[RPBE//r2SCAN+rVV10] Si(111), with one F on each top Si atom, etch step (*Si)3SiF + ClF(g) → (*Si)2SiF2 + *SiCl (ClF breaking the Si-Si back bond), 1.15 nm² cell (remark: not checked against measurements): reactant adsorption energy before reaction (negative means binding) = 0.22 eV